First-principles data

The (001) face of ZrTi2 (No. 12) was studied in r²SCAN, where its γ_surf equals 1.82 J/m². Li2SnWN4 (Pmn21) was studied in r²SCAN, where its calculated density equals 6.05 g/cm3 and its atomisation energy per atom equals 4.72 eV per atom. Within r²SCAN, ZnPtO2 (P42/mmc) (temperature: 300) is found to have a lattice thermal conductivity along the most conductive direction at 300 K (BTE, r2SCAN) of 39.53 W/mK, an average lattice thermal conductivity κL at 300 K without isotope scattering (Boltzmann transport equation, r2SCAN) of 32.38 W/mK, a four-phonon scattering rate of heat-carrying phonons normalized to their total rate at 300 K (Boltzmann equation, r2SCAN functional) of 9.0 %, a phonon MFP at 50% of cumulative κL at 300 K from the Boltzmann transport equation with r2SCAN of 67.2 nm, a lattice thermal conductivity along the a axis at 300 K from the Boltzmann transport equation with r2SCAN of 39.53 W/mK and a phonon thermal conductivity along b at 300 K from r²SCAN Boltzmann transport calculations of 39.53 W/mK. Within r²SCAN, ordered Sn0.125Ge0.25Si0.625 (No. 166) is found to have a volume of 22.5 Å^3/atom.